At the GGA-PBEsol level, LiMoN2 (R3m) (+2% biaxial strain in the (10-10) plane) shows an electronic DOS in a window of about ±0.2 eV centered on the Fermi energy of 0.644 states/eV per atom and a Fermi velocity averaged over the Fermi surface of 2.885 10⁵ m/s.

At the PET-OMat-S (machine-learned potential) level, BaSrTi2O6 (Cm) (+4.5% biaxial strain in the (001) plane) shows a cell volume per atom of 13.5 Å3/atom.

At the PET-OMat-S+D3(BJ) (machine-learned potential) level, LaBiFe2O6 (R3) (remark: without LO-TO splitting) shows a highest phonon wavenumber at q = 0 (without LO–TO splitting) of 672 1/cm.

At the r²SCAN level, ScInN2 (R-3m) (-1.5% uniaxial strain along [0001]) shows a strain energy per atom of 2.881 meV per atom and a uniaxial stress σ (positive in tension) of -5.104 GPa.